{"formula": "Ga2AgCo2", "sg": "P-3m1, No. 164", "xc": "PET-OMat-S (machine-learned potential)", "atomic volume [Å³/atom]": 14.9}